{"formula": "BaAu2SnSe4", "sg": "#23", "xc": "r2SCAN+rVV10", "rms displacement along one axis at 0 K (Ba) [Å]": 0.048, "rms displacement along one axis at 0 K (Au) [Å]": 0.042, "rms displacement along one axis at 0 K (Sn) [Å]": 0.041, "rms displacement along one axis at 0 K (Se) [Å]": 0.047}